When intermetallic La<sub>2</sub>IrPd<sub>3</sub>Al<sub>4</sub> (P-4m2, #115) is calculated with DFT-r2SCAN, the quadrupole coupling size (Ir) is 139 MHz and the highest NQR line (Ir) is 69.4 MHz.
We ran DFT-r2SCAN on Li2MnVSe4 (P2/m) and found that its quadrupole coupling size (V) is 5.72 MHz and its highest NQR line (V) is 1.18 MHz.
We ran DFT-r2SCAN on Li<sub>2</sub>Mg<sub>2</sub>IrAuIn<sub>2</sub> (P-4m2, #115) and found that its quadrupole coupling size (Ir) is 10.4 MHz, its highest NQR line (Ir) is 5.18 MHz, its field gradient Vzz (Au) is 1.31 ×10²¹ V/m², its field gradient's asymmetry (Au) is 0.00, its quadrupole coupling size (Au) is 17.3 MHz and its highest NQR line (Au) is 8.66 MHz.
When intermetallic Y<sub>3</sub>Rh<sub>2</sub>IrSn<sub>3</sub> (P-62m, #189) is calculated with DFT-r2SCAN, the quadrupole coupling size (Ir) is 136 MHz and the highest NQR line (Ir) is 68.1 MHz.
We ran DFT-r2SCAN on intermetallic CaIrZnAl (C2/m, #12) and found that its quadrupole coupling size (Ir) is 94.0 MHz and its highest NQR line (Ir) is 47.0 MHz.
We ran DFT-r2SCAN on Pr2MgIrO6 (P21/c) and found that its quadrupole coupling size (Ir) is 565 MHz and its highest NQR line (Ir) is 284 MHz.
We ran DFT-r2SCAN on intermetallic MnIr<sub>4</sub> (I4/m, #87) and found that its quadrupole coupling size (Ir) is 74.0 MHz and its highest NQR line (Ir) is 38.7 MHz.
When Mg2Ir2Zn (P4/mbm) is calculated with DFT-r2SCAN, the quadrupole coupling size (Ir) is 190 MHz and the highest NQR line (Ir) is 97.4 MHz.
When intermetallic Sc<sub>2</sub>IrPt (P4/mmm, #123) is calculated with DFT-r2SCAN, the quadrupole coupling size (Ir) is 202 MHz, the highest NQR line (Ir) is 101 MHz, the field gradient Vzz (Pt) is 1.27 ×10²¹ V/m² and the field gradient's asymmetry (Pt) is 0.00.
When Ca<sub>2</sub>RuIrSi<sub>2</sub> (calcium ruthenium iridium silicide) (P-4m2, #115) is calculated with DFT-r2SCAN, the quadrupole coupling size (Ru) is 61.0 MHz, the highest NQR line (Ru) is 18.3 MHz, the field gradient Vzz (Ir) is 21.1 ×10²¹ V/m², the field gradient's asymmetry (Ir) is 0.00, the quadrupole coupling size (Ir) is 416 MHz and the highest NQR line (Ir) is 208 MHz.
We ran r²SCAN+U+rVV10 on Ag<sub>3</sub>MnBr<sub>2</sub>Cl<sub>6</sub> (P-1, #2) and found that its quadrupole coupling size (Br) is 274 MHz and its highest NQR line (Br) is 150 MHz.
We ran DFT-r2SCAN on Rb2U3IrO12 (R-3m) and found that its quadrupole coupling size (Ir) is 504 MHz and its highest NQR line (Ir) is 252 MHz.
When NiAuSi<sub>2</sub> (nickel gold silicide) (P-3m1, #164) is calculated with DFT-r2SCAN, the quadrupole coupling size (Au) is 409 MHz and the highest NQR line (Au) is 204 MHz.
When La5Ir2Au2 (Cmce) is calculated with DFT-r2SCAN, the quadrupole coupling size (Au) is 75.6 MHz and the highest NQR line (Au) is 40.5 MHz.
We ran DFT-r2SCAN on intermetallic Mn<sub>2</sub>PdPt<sub>5</sub> (Pbam, #55) and found that its quadrupole coupling size (Pd) is 17.8 MHz and its highest NQR line (Pd) is 5.09 MHz.
When intermetallic Ca<sub>2</sub>Au<sub>6</sub>Sn (P-3m1, #164) is calculated with DFT-r2SCAN, the quadrupole coupling size (Au) is 123 MHz and the highest NQR line (Au) is 61.4 MHz.
We ran DFT-r2SCAN on intermetallic EuHgSn (P6<sub>3</sub>mc, #186) and found that its quadrupole coupling size (Hg) is 121 MHz and its highest NQR line (Hg) is 60.4 MHz.
When Ti<sub>3</sub>IrAl<sub>2</sub>N (titanium iridium aluminum nitride) (Fd-3m, #227) is calculated with DFT-r2SCAN, the quadrupole coupling size (Ir) is 149 MHz and the highest NQR line (Ir) is 74.3 MHz.
When intermetallic Ba<sub>5</sub>SrPd (Immm, #71) is calculated with DFT-r2SCAN, the quadrupole coupling size (Pd) is 89.3 MHz and the highest NQR line (Pd) is 26.8 MHz.
We ran DFT-r2SCAN on intermetallic SrIrPdAl<sub>5</sub> (Imm2, #44) and found that its quadrupole coupling size (Ir) is 53.4 MHz and its highest NQR line (Ir) is 29.4 MHz.
We ran DFT-r2SCAN on intermetallic Hf<sub>3</sub>Ir<sub>2</sub>CuAl<sub>3</sub> (P-62m, #189) and found that its quadrupole coupling size (Ir) is 816 MHz and its highest NQR line (Ir) is 408 MHz.
We ran DFT-r2SCAN on intermetallic BaIrPd<sub>2</sub>In<sub>4</sub> (R-3m, #166) and found that its quadrupole coupling size (Ir) is 40.0 MHz and its highest NQR line (Ir) is 20.0 MHz.
When intermetallic CoIr<sub>2</sub> (I4/mmm, #139) is calculated with DFT-r2SCAN, the quadrupole coupling size (Ir) is 99.4 MHz and the highest NQR line (Ir) is 49.7 MHz.
We ran r²SCAN+rVV10 on C<sub>26</sub>H<sub>29</sub>HgNO<sub>3</sub> (P1, #1) and found that its quadrupole coupling size (Hg) is 1124 MHz and its highest NQR line (Hg) is 562 MHz.
When Ba6NiAu2 (Pnnm) is calculated with DFT-r2SCAN, the quadrupole coupling size (Au) is 50.5 MHz and the highest NQR line (Au) is 28.9 MHz.
We ran DFT-r2SCAN on BaIrSi (Cmce) and found that its quadrupole coupling size (Ir) is 582 MHz, its highest NQR line (Ir) is 315 MHz and its field gradient Vzz (Si) is 7.00 ×10²¹ V/m².
We ran DFT-r2SCAN on intermetallic BaAuInGa<sub>2</sub> (Imm2, #44) and found that its quadrupole coupling size (Au) is 103 MHz and its highest NQR line (Au) is 51.8 MHz.
When intermetallic MgIr<sub>4</sub>Zn<sub>8</sub> (I4/mmm, #139) is calculated with DFT-r2SCAN, the quadrupole coupling size (Ir) is 608 MHz and the highest NQR line (Ir) is 307 MHz.
We ran r²SCAN+U on KPuIrO<sub>6</sub> (potassium plutonium iridium oxide) (Imma, #74) and found that its quadrupole coupling size (Ir) is 199 MHz and its highest NQR line (Ir) is 99.6 MHz.
We ran DFT-r2SCAN on SrIr2Ga2B (P4/mmm) and found that its quadrupole coupling size (Ir) is 431 MHz and its highest NQR line (Ir) is 215 MHz.
We ran DFT-r2SCAN on CaAuIn4 (Pmma) and found that its quadrupole coupling size (Au) is 279 MHz and its highest NQR line (Au) is 150 MHz.
When intermetallic Cu<sub>2</sub>Au<sub>2</sub>Zn<sub>7</sub> (C2/m, #12) is calculated with DFT-r2SCAN, the quadrupole coupling size (Au) is 170 MHz and the highest NQR line (Au) is 85.2 MHz.